Computed values

## FeIr$_4$Ga$_3$ [P4/mmm, #123]
r2SCAN meta-GGA results
magnitude of m$_s$(Fe) with SOC: 3.36 Bohr magnetons
magnitude of m$_s$(Ir) with SOC: 0.25 Bohr magnetons
net spin moment μ$_S$ from a spin-orbit calculation: 4.35 μB per formula unit